Computed values

Compound; Space group; Method; Length of lattice vector a [angstrom]; Unit-cell parameter b [angstrom]; Unit cell dimension c [angstrom]; Density [g/cm3]; Mean nearest-neighbour distance [angstrom]; β (conventional cell) [degrees]
CsKLi2Sn2S4; Cm; PBEsol; 15.29; 3.977; 9.328; 3.410; 2.615; 108.7